r2SCAN+rVV10 gives EuHgSnS4 (space group Ama2) a largest atomic moment of 6.81 μB, a magnetisation of 0.00 T and a lead of parallel spins over the best other order of -2 meV per magnetic atom.